Calculated properties

Q: What does HSE06 give for NaBiO2 (space group C2/c)?
A: The calculated min. direct gap is 2.015 eV.

Task: estimate the PBEsol result for TiPdNi2Si4 (space group Pm).
Answer: cell volume per atom 13.4 Å^3/atom

Task: estimate the GW (G0W0@PBEsol) result for Cd3S2Se (space group P3m1) (pressure: 3 GPa).
Answer: calculated min. direct gap 1.416 eV

Task: estimate the r2SCAN+SOC result for HgIn (space group R-3m) (biaxial ε_∥ = +2.4%, (0001) plane).
Answer: electronic density of states near the Fermi level (within about 0.2 eV) 0.442 states/eV per atom, mean Fermi speed 12.72 10⁵ m/s and ⟨σ_∥⟩ (tension positive) 0.185 GPa